Calculated properties

MgTi4InN2 [#187] was studied in rVV10, where its calculated band gap equals 0.00 eV. ordered Sn0.25Ge0.75Te [#160] was studied in DFT (PBEsol), where its volume equals 27.7 Å³/atom.